Simulation summary

At the DFT-r2SCAN level, Ga3AlSiO8 (Cm) shows a largest normal-mode wavenumber at the simulation cell's Brillouin-zone center of 881.1 1/cm and an excess enthalpy over a mechanical mixture of C2/m Al4SiO8 and C2/m Ga4SiO8 of -1.744 meV per atom.

At the DFT-PBEsol level, ZnAsP (C2) shows a largest normal-mode wavenumber at the simulation cell's Brillouin-zone center of 379.4 1/cm.

According to DFT-HSE06, InPbI2Br (Cm) has a largest normal-mode wavenumber at the simulation cell's Brillouin-zone center of 137.4 1/cm.

At the PET-OMat-S+D3(BJ) (machine-learned potential) level, SbSeBr (Cmc2_1) shows a largest normal-mode wavenumber at the simulation cell's Brillouin-zone center of 217.5 1/cm.

According to GFN1-xTB (tight binding), SnSi3CGe3 (Pm) has a largest normal-mode wavenumber at the simulation cell's Brillouin-zone center of 609.9 1/cm.

At the DFT-r2SCAN level, Ag2HgSiTe4 (I-42m) shows a largest normal-mode wavenumber at the simulation cell's Brillouin-zone center of 343.4 1/cm.

At the r2SCAN+D3(BJ) level, Hg2AtBr3 (Cm) shows a largest normal-mode wavenumber at the simulation cell's Brillouin-zone center of 230.4 1/cm and an excess enthalpy over a mechanical mixture of Cmc21 HgAt2 and Cmc21 HgBr2 of 3.043 meV per atom.

According to rVV10, LaFCl2 (R3m) has a largest normal-mode wavenumber at the simulation cell's Brillouin-zone center of 359.2 1/cm.

At the DFT-HSE06 level, In3Al2Ga2P7 (Imm2) shows a largest normal-mode wavenumber at the simulation cell's Brillouin-zone center of 438.2 1/cm and an excess enthalpy over a mechanical mixture of Imm2 Ga2Al5P7 and Imm2 Ga2In5P7 of 2.643 meV per atom.

At the PET-OMAD-S (machine-learned potential) level, BeCsBr3 (Cmc2_1) shows a largest normal-mode wavenumber at the simulation cell's Brillouin-zone center of 543.4 1/cm.

At the DFT-r2SCAN level, L12 Pd3Sn (Pm-3m) shows a largest normal-mode wavenumber at the simulation cell's Brillouin-zone center of 208.8 1/cm.

At the DFT-r2SCAN level, BaSr2Mg2As4 (C2/m) shows a largest normal-mode wavenumber at the simulation cell's Brillouin-zone center of 286.8 1/cm and an excess enthalpy over a mechanical mixture of C2/m Ba3Mg2As4 and C2/m Sr3Mg2As4 of 22.01 meV per atom.

At the PET-MAD-S 1.6 (machine-learned potential) level, Pd2LaMgLi (F222) shows a largest normal-mode wavenumber at the simulation cell's Brillouin-zone center of 390.9 1/cm and an excess enthalpy over a mechanical mixture of I4/mmm Mg2LaPd2 and I4/mmm Li2LaPd2 of -13.77 meV per atom.

According to DFT-PBEsol, Ni4AgNb (F-43m) has a largest normal-mode wavenumber at the simulation cell's Brillouin-zone center of 409.6 1/cm, a Poisson's ratio (Hill) of 0.298, a polycrystalline P-wave velocity of 6.045 km s⁻¹, a polycrystalline shear wave velocity of 3.245 km s⁻¹ and a Θ_D (elastic) of 467.7 K.

At the PET-OMat-S (machine-learned potential) level, Li2Ge2AsP (Pm) shows a largest normal-mode wavenumber at the simulation cell's Brillouin-zone center of 340.8 1/cm.

At the PET-OMAD-S (machine-learned potential) level, MgBa3Ge2 (Pn-3m) shows a largest normal-mode wavenumber at the simulation cell's Brillouin-zone center of 137.4 1/cm.